{"formula": "oxidation of the Si–Si bond in the silicon cluster model Si(OH)3–Si(SiH3)3 by aqueous peracetic acid", "case": "multistep oxidation in 1 M etchant with 3 extra explicit solvent waters", "xc": "PBE0-D3(BJ)/SMD//B3LYP-D4", "remark": "this method missed its lab check; in ωB97M-V/SMD it lies below a neighboring minimum, so is no barrier from that side", "ΔG of TS2 vs. separated reactants (H transfer, 25 °C) [kJ/mol]": 50.5}
{"formula": "oxidation of the Ge–Si bond in the SiGe cluster model GeH(OH)2-SiH3 by H2O2 in aqueous solution", "case": "multistep oxidation in 1 M etchant with 3 extra explicit solvent waters", "xc": "ωB97M-V/SMD//B3LYP-D4", "remark": "this method missed its lab check; in ωB97M-V/SMD it lies below a neighboring minimum, so is no barrier from that side", "ΔG of TS2 vs. separated reactants (Ge–Si cleavage, 25 °C) [kJ/mol]": 73.3}
{"formula": "Sn–O bond cleavage in SnF3-OSn(OH)3 (a cluster model of SnO2) by F⁻ in aqueous solution", "case": "extra explicit waters: 3, etchant: 1 M, path: new group binds to the metal first", "xc": "LC-ωPBE-D3(BJ)/SMD//B3LYP-D4", "remark": "this method missed its lab check; no saddle was found, so a constrained structure stands in for it; includes the metal's uptake of water; the metal may hold too few waters; forms with a further bridge, which can be much lower, were left out", "ΔG of TS2 vs. separated reactants (Sn–O cleavage, 25 °C) [kJ/mol]": -113.2}
{"formula": "cleavage of the Si-O bond of Si(CH3)2-O by HF2⁻ in aqueous solution, ring Si(CH3)2O(SiH2O) (cluster model of a low-k organosilicate)", "case": "3 additional explicit H₂O, etchant at 1 mol L⁻¹, associative reaction path", "xc": "ωB97M-V/C-PCM//B3LYP-D4", "remark": "this method missed its lab check; no saddle was found, so a constrained structure stands in for it", "ΔG of TS2 vs. separated reactants (Si–O cleavage, 25 °C) [kJ/mol]": 16.5}
{"formula": "aqueous cleavage of the Si-Ge bond of Si(OH)2-Ge on an edge of a ten-atom cage cut from silicon and capped with H, as on a (100) face, with Si elsewhere (a cluster model of SiGe) by HF", "case": "3 additional explicit H₂O, etchant at 1 mol L⁻¹, associative reaction path", "xc": "ωB97M-V/C-PCM//B3LYP-D4", "remark": "this method missed its lab check; in ωB97M-V/SMD it lies below a neighboring minimum, so is no barrier from that side", "ΔG of TS2 vs. separated reactants (Si–Ge cleavage, 25 °C) [kJ/mol]": 50.1}
{"formula": "the aqueous cleavage of the Si-N bond of Si(OH)3-N(SiH3)2 (a cluster model of silicon nitride) by water (helped by acetic acid)", "case": "3 further explicit waters, etchant at 1 mol/L, associative path", "xc": "PBE0-D3(BJ)/SMD//B3LYP-D4", "remark": "this method missed its lab check; in ωB97M-V/SMD it lies below a neighboring minimum, so is no barrier from that side", "free energy of the second transition state (Si–N bond breaking and hydrogen transfer) with respect to the isolated reactants at 25 °C [kJ/mol]": 46.0}
{"formula": "water attack on cluster-modeled SiO2 (Si(OH)2F-OSi(OH)3) with Si-O bond rupture in aqueous solution", "case": "+6 explicit H2O, pure H2O, associative", "xc": "ωB97M-V/C-PCM//B3LYP-D4", "remark": "this method missed its lab check; in ωB97M-V/SMD it lies below a neighboring minimum, so is no barrier from that side", "ΔG of TS2 vs. separated reactants (H transfer, 25 °C) [kJ/mol]": 33.3, "ΔG_TS4 relative to the sum of the isolated reactants (Si-O scission, T = 25 °C) [kJ/mol]": 35.4}
{"formula": "acid attack by aqueous H3O⁺ on the silicon nitride model cluster Si(NH2)2(OH)-NHSiH3 with hydrolysis of its Si–N bond", "case": "4 additional explicit H₂O, etchant at 1 mol L⁻¹, associative reaction path", "xc": "PBE0-D3(BJ)/SMD//B3LYP-D4", "remark": "this method missed its lab check; in ωB97M-V/SMD it lies below a neighboring minimum, so is no barrier from that side", "ΔG of TS2 vs. separated reactants (H transfer, 25 °C) [kJ/mol]": -19.7, "ΔG‡ of TS3 (step with 2 H transfers) with respect to the separated reactants at 25 °C [kJ/mol]": -19.3}
{"formula": "aqueous cleavage of the Si-O bond of Si(SiH3)3-OH (a cluster model of silicon) by F⁻", "case": "3 additional explicit H₂O, etchant at 1 mol L⁻¹, associative reaction path", "xc": "DLPNO-CCSD(T)/CBS//B3LYP-D4 plus ωB97M-V/SMD solvation", "remark": "this method missed its lab check; in ωB97M-V/SMD it lies below a neighboring minimum, so is no barrier from that side", "G(TS2) − ΣG(isolated reactants) for Si–O bond breaking with 2 H transfers at 25 °C [kJ/mol]": 92.9}
{"formula": "Ge–Si bond oxidation by aqueous H2O2/HF in the GeH(OH)2-SiH3 cluster model of SiGe", "case": "3 more explicit waters, c(etchant) = 1 mol/L, etchant preassembled, oxidation in multiple steps", "xc": "r²SCAN-D4/SMD//B3LYP-D4", "remark": "this method missed its lab check; no saddle was found, so a constrained structure stands in for it", "Gibbs free energy change ΔG on going from the separated reactants to the second TS (Si–O bond formation) at 25 °C [kJ/mol]": 17.8, "ΔG_TS4 relative to the sum of the isolated reactants (Si-F scission, T = 25 °C) [kJ/mol]": 33.4}
{"formula": "the aqueous cleavage of the Ti-O bond of TiF3-OSi(OH)3 (a cluster model of a silicate of Ti) by HF", "case": "3 further explicit waters, etchant at 1 mol/L, a path on which the metal first binds the new group", "xc": "ωB97M-V/C-PCM//B3LYP-D4", "remark": "this method missed its lab check; in ωB97M-V/SMD it lies below a neighboring minimum, so is no barrier from that side; includes the metal's uptake of water; the metal may hold too few waters; forms with a further bridge, which can be much lower, were left out", "ΔG of TS2 vs. separated reactants (H transfer, 25 °C) [kJ/mol]": -48.1}
{"formula": "aqueous cleavage of the Sn-O bond of Sn(CH3)2(OH)-OSn(OH)2CH3 (a cluster model of a tin-oxo resist) by F⁻", "case": "extra explicit waters: 3, etchant: 1 M, path: new group binds to the metal first", "xc": "PBE0-D3(BJ)/SMD//B3LYP-D4", "remark": "this method missed its lab check; no saddle was found, so a constrained structure stands in for it; includes the metal's uptake of water; the metal may hold too few waters; forms with a further bridge, which can be much lower, were left out", "ΔG of TS2 vs. separated reactants (Sn–O cleavage, 25 °C) [kJ/mol]": 31.2}
{"formula": "aqueous-phase hydrolysis of the Si-C linkage by H3O⁺ in the Si(CH3)(OH)2-CH3 cluster representing a low-κ organosilicate dielectric", "case": "explicit solvation by 3 extra waters, 1 molar etchant, dissociative channel", "xc": "DLPNO-CCSD(T)/CBS//B3LYP-D4 plus ωB97M-V/SMD solvation", "remark": "this method missed its lab check; no saddle was found, so a constrained structure stands in for it; probably too high, as the hydronium must stay beside the bond", "Gibbs free energy change ΔG on going from the separated reactants to the second TS (Si–O bond formation) at 25 °C [kJ/mol]": 120.4}
{"formula": "aqueous cleavage of the Ge-Si bond of Ge(OH)-Si at a corner of a ten-atom cage cut from silicon and capped with H, as on a (111) face, with Si elsewhere (a cluster model of SiGe) by OH⁻", "case": "3 additional explicit H₂O, etchant at 1 mol L⁻¹, associative reaction path", "xc": "ωB97M-V/C-PCM//B3LYP-D4", "remark": "this method missed its lab check; no saddle was found, so a constrained structure stands in for it", "ΔG of TS2 vs. separated reactants (Ge–Si cleavage, 25 °C) [kJ/mol]": 67.3}
{"formula": "aqueous Si-N scission with HF as the etching species (SiF3-N(CH3)SiH3 cluster for SiCN)", "case": "3 additional explicit H₂O, etchant at 1 mol L⁻¹, associative reaction path", "xc": "ωB97M-V/C-PCM//B3LYP-D4", "remark": "this method missed its lab check; in ωB97M-V/SMD it lies below a neighboring minimum, so is no barrier from that side", "ΔG of TS2 vs. separated reactants (H transfer, 25 °C) [kJ/mol]": 20.1}
{"formula": "SiH2(OH)-H + CH3CO3H reaction (Si–H oxidation, aqueous)", "case": "multistep oxidation in 1 M etchant with 3 extra explicit solvent waters", "xc": "DLPNO-CCSD(T)/CBS//B3LYP-D4 plus ωB97M-V/SMD solvation", "remark": "this method missed its lab check; in ωB97M-V/SMD it lies below a neighboring minimum, so is no barrier from that side", "Gibbs energy ΔG at 25 °C of transition state 2 (2 hydrogen transfers) referenced to infinitely separated reactants [kJ/mol]": 75.4}
{"formula": "aqueous oxidation of the Si-C bond in SiF3-CH2SiH3, a cluster model of SiC or SiCO, by H2O2 with F⁻", "case": "3 more explicit waters, c(etchant) = 1 mol/L, etchant preassembled, oxidation in multiple steps", "xc": "ωB97M-V/SMD//B3LYP-D4", "remark": "this method missed its lab check; in ωB97M-V/SMD it lies below a neighboring minimum, so is no barrier from that side", "ΔG‡ of TS2 measured from the separated reactants at 25 °C (Si–O formation with 2 H transfers) [kJ/mol]": 43.8}
{"formula": "Si–Ge bond-breaking reaction of the SiGe model cluster Si(GeH3)(OH)2-GeH3 with HF and HCl in water", "case": "extra explicit H2O: 3, etchant: 1 mol/L, preassociated, mechanism: associative", "xc": "LC-ωPBE-D3(BJ)/SMD//B3LYP-D4", "remark": "this method missed its lab check; in ωB97M-V/SMD it lies below a neighboring minimum, so is no barrier from that side", "Gibbs energy ΔG at 25 °C of transition state 2 (2 hydrogen transfers) referenced to infinitely separated reactants [kJ/mol]": 60.4, "ΔG(isolated reactants → TS4 with 2 H transfers) at 25 °C [kJ/mol]": 74.3}
{"formula": "the aqueous oxidation of the Ge-Sn bond of GeF3-SnH3 (a cluster model of GeSn) by HO2⁻", "case": "3 further explicit waters, etchant at 1 mol/L, multistep oxidation", "xc": "ωB97M-V/C-PCM//B3LYP-D4", "remark": "this method missed its lab check; no saddle was found, so a constrained structure stands in for it", "Gibbs free energy change ΔG on going from the separated reactants to the second TS (Ge–O bond formation) at 25 °C [kJ/mol]": 12.5}
{"formula": "breaking of the Ge-O bond in a cluster model of GeO2, Ge(OH)3-OGe(OH)3, on reaction with HF2⁻ in the aqueous phase", "case": "4 additional explicit H₂O, etchant at 1 mol L⁻¹, associative reaction path", "xc": "PBE0-D3(BJ)/SMD//B3LYP-D4", "remark": "this method missed its lab check; in ωB97M-V/SMD it lies below a neighboring minimum, so is no barrier from that side", "ΔG of TS2 vs. separated reactants (H transfer, 25 °C) [kJ/mol]": 3.5}
{"formula": "aqueous-phase Ga–N bond scission by HF + H3O⁺ in the GaN model cluster Ga(OH)2(H2O)-NHGa(OH)2(H2O)", "case": "route starting with metal binding of the new group, in 1 M pre-associated etchant with 3 extra explicit solvent waters", "xc": "r²SCAN-D4/SMD//B3LYP-D4", "remark": "this method missed its lab check; no saddle was found, so a constrained structure stands in for it; includes the metal's uptake of water; the metal may hold too few waters; forms with a further bridge, which can be much lower, were left out", "ΔG of TS2 vs. separated reactants (Ga–N cleavage, 25 °C) [kJ/mol]": -1.5}
{"formula": "aqueous cleavage of the Si-O bond of Si(OSiH3)2(O⁻)-OSiH3 (a cluster model of SiO2 in an alkali) by HF with H3O⁺", "case": "extra explicit H2O: 3, etchant: 1 mol/L, preassociated, mechanism: associative", "xc": "ωB97M-V/SMD//B3LYP-D4", "remark": "this method missed its lab check; in ωB97M-V/SMD it lies below a neighboring minimum, so is no barrier from that side", "ΔG of TS2 vs. separated reactants (H transfer, 25 °C) [kJ/mol]": -51.7, "ΔG‡ for Si-O bond cleavage via TS3 measured from the separated reactants at 25 °C [kJ/mol]": -50.1}
{"formula": "the aqueous cleavage of the Ge-O bond of Ge(OH)3-OGe(OH)3 (a cluster model of GeO2) by acid hydrolysis with H3O⁺", "case": "4 further explicit waters, etchant at 1 mol/L, associative path", "xc": "ωB97M-V/C-PCM//B3LYP-D4", "remark": "this method missed its lab check; in ωB97M-V/SMD it lies below a neighboring minimum, so is no barrier from that side; probably too high, as the hydronium must stay beside the bond", "ΔG of TS2 vs. separated reactants (H transfer, 25 °C) [kJ/mol]": 40.3, "free energy of the third activated complex (H transfer) relative to the sum of the individual reactant free energies at 25 °C [kJ/mol]": 35.4}
{"formula": "aqueous cleavage of the Si-O bond of SiF3-OSi(CH3)3 (a cluster model of a silylated oxide or low-k film) by water", "case": "+3 explicit H2O, pure H2O, associative", "xc": "LC-ωPBE-D3(BJ)/SMD//B3LYP-D4", "remark": "this method missed its lab check; in ωB97M-V/SMD it lies below a neighboring minimum, so is no barrier from that side", "ΔG of TS2 vs. separated reactants (H transfer, 25 °C) [kJ/mol]": 19.1}
{"formula": "the aqueous cleavage of the Ge-O bond of Ge(OH)3-OGe(OH)3 (a cluster model of GeO2) by H3PO4", "case": "6 further explicit waters, etchant at 1 mol/L, associative path", "xc": "ωB97M-V/C-PCM//B3LYP-D4", "remark": "this method missed its lab check; in ωB97M-V/SMD it lies below a neighboring minimum, so is no barrier from that side", "ΔG of TS2 vs. separated reactants (H transfer, 25 °C) [kJ/mol]": 30.7}
{"formula": "Nb–N bond cleavage in NbO(OH)2-NHNbO(OH)2 (a cluster model of an oxidized niobium nitride surface) by HF in aqueous solution", "case": "extra explicit waters: 3, etchant: 1 M, path: new group binds to the metal first", "xc": "r²SCAN-D4/SMD//B3LYP-D4", "remark": "this method missed its lab check; in ωB97M-V/SMD it lies below a neighboring minimum, so is no barrier from that side; includes the metal's uptake of water; the metal may hold too few waters; forms with a further bridge, which can be much lower, were left out", "ΔG of TS2 vs. separated reactants (H transfer, 25 °C) [kJ/mol]": -69.4}
{"formula": "Si-O bond breaking by H3PO4 (aqueous, SiO_xN_y cluster model Si(OSiH3)2(NH2)-OSiH3)", "case": "3 additional explicit H₂O, etchant at 1 mol L⁻¹, associative reaction path", "xc": "PBE0-D3(BJ)/SMD//B3LYP-D4", "remark": "this method missed its lab check; no saddle was found, so a constrained structure stands in for it", "free energy of the second transition state (Si–O bond breaking and hydrogen transfer) with respect to the isolated reactants at 25 °C [kJ/mol]": 26.2}
{"formula": "oxidation of the In–P bond in the InP cluster model In(OH)2(H2O)-PH2 by H2O2 in aqueous solution", "case": "multistep oxidation in 1 M etchant with 2 extra explicit solvent waters", "xc": "r²SCAN-D4/SMD//B3LYP-D4", "remark": "this method missed its lab check; no saddle was found, so a constrained structure stands in for it; includes the metal's uptake of water; the metal may hold too few waters", "Gibbs free energy change ΔG on going from the separated reactants to the second TS (In–O bond formation) at 25 °C [kJ/mol]": -320.8}
{"formula": "Si–Si bond cleavage by water in the Si cluster model Si(SiH3)(OH)2-SiH3 in the aqueous phase", "case": "+4 explicit H2O, pure H2O, direct, no adduct", "xc": "r²SCAN-D4/SMD//B3LYP-D4", "remark": "this method missed its lab check; in ωB97M-V/SMD it lies below a neighboring minimum, so is no barrier from that side", "ΔG of TS2 vs. separated reactants (H transfer, 25 °C) [kJ/mol]": 49.1}
{"formula": "breaking of the Si-O bond in a cluster model of SiO2, Si(OH)F2-OSiH3, on reaction with OH⁻ in the aqueous phase", "case": "4 additional explicit H₂O, etchant at 1 mol L⁻¹, associative reaction path", "xc": "ωB97M-V/SMD//B3LYP-D4", "remark": "this method missed its lab check; in ωB97M-V/SMD it lies below a neighboring minimum, so is no barrier from that side", "Gibbs energy ΔG at 25 °C of transition state 2 (2 hydrogen transfers) referenced to infinitely separated reactants [kJ/mol]": 9.6}
{"formula": "aqueous Zr-O scission with H3PO4 as the etching species (Zr(OH)3-OZr(OH)3 cluster for ZrO2)", "case": "extra explicit waters: 3, etchant: 1 M, path: new group binds to the metal first", "xc": "ωB97M-V/SMD//B3LYP-D4", "remark": "this method missed its lab check; includes the metal's uptake of water; the metal may hold too few waters; forms with a further bridge, which can be much lower, were left out", "ΔG of TS2 vs. separated reactants (H transfer, 25 °C) [kJ/mol]": -111.9, "ΔG‡ for Zr-O bond cleavage via TS3 measured from the separated reactants at 25 °C [kJ/mol]": -84.4}
{"formula": "the aqueous cleavage of the In-N bond of In(OH)F(H2O)-NHIn(OH)2(H2O) (a cluster model of InN) by HCl", "case": "3 further explicit waters, etchant at 1 mol/L, its parts already together, a path on which the metal first binds the new group", "xc": "PBE0-D3(BJ)/SMD//B3LYP-D4", "remark": "this method missed its lab check; includes the metal's uptake of water; the metal may hold too few waters; forms with a further bridge, which can be much lower, were left out", "free energy of the second transition state (In–N bond breaking and hydrogen transfer) with respect to the isolated reactants at 25 °C [kJ/mol]": -34.2, "Gibbs free energy of the product complex relative to the separated reactants at 25 °C [kJ/mol]": -101.5}